Computed values

PBEsol gives an As atom occupying a Si lattice site (AsSi) (site 6 of 8) in Ge₃Si₄ (space group Imm2, No. 44) (site fraction 1/16) a substitution energy of 0.46 eV.
RPBE gives a Ta atom occupying a Ti lattice site (TaTi) (8-fold site) in Ti₅Ge₃ (space group P6₃/mcm, No. 193) (site fraction 1/20) a density of states within about 0.4 eV of the Fermi level of 0.701 states/eV per atom.